Computed values

crystal; space group; system; method; remark; surface energy γ [J m⁻²]
orthorhombic PdV4(010); Fmmm; thickness t = 6.4 Å; GGA-PBEsol; -; 2.48
La6SbTe3S2; C2/m; (010) surface, 19.6 Å film; BEEF-vdW; doubtful: it includes the strain energy of another functional's geometry; 0.87
Sr3Al2Si2; Immm; (010) surface, 11.9 Å film; HSEsol; doubtful: it includes the strain energy of another functional's geometry; 0.93
rhombohedral CoAuO2(11-20); R-3m; thickness t = 10.0 Å; HSE06; doubtful: it includes the strain energy of another functional's geometry; 1.11
orthorhombic CdSr2As2(100); Cmc21; thickness t = 4.4 Å; r²SCAN; -; 0.82
tetragonal ordered ScAs0.5Sb0.5(110); P4/mmm; thickness t = 14.0 Å; WC; doubtful: it includes the strain energy of another functional's geometry; 0.65
orthorhombic lithium peroxide(010); Pnma; thickness t = 9.8 Å; LDA; doubtful: it includes the strain energy of another functional's geometry; 1.01
HfCuGe2; P4/nmm; (100) surface, 3.8 Å film; r2SCAN+SOC; doubtful: it includes the strain energy of another functional's geometry; 1.43
InGaAl2P4; I-42m; (100) surface, 13.9 Å film; r2SCAN+rVV10; -; 1.38
monoclinic In2AuPd8(110); C2/m; thickness t = 7.7 Å; vdW-DF-cx; doubtful: it includes the strain energy of another functional's geometry; 1.92
tetragonal Sn2InZr(110); P4/mmm; thickness t = 5.5 Å; mBEEF; doubtful: it includes the strain energy of another functional's geometry; 0.68
trigonal ordered Sc0.5Al0.5N(11-20); P3m1; thickness t = 6.6 Å; mBEEF; doubtful: it includes the strain energy of another functional's geometry; 1.49
tetragonal Al5Ni2RuTi2(101); P4/mmm; thickness t = 11.4 Å; HSE06; doubtful: it includes the strain energy of another functional's geometry; 2.39
hexagonal Rh3Ru(0001); P63/mmc; thickness t = 6.5 Å; HSE06; doubtful: it includes the strain energy of another functional's geometry; 2.43
orthorhombic Sn2Au3(100); Fdd2; thickness t = 8.6 Å; GGA-PBEsol; -; 0.65
triclinic Sc2GeTe4(001); P-1; thickness t = 19.2 Å; r²SCAN; -; 0.86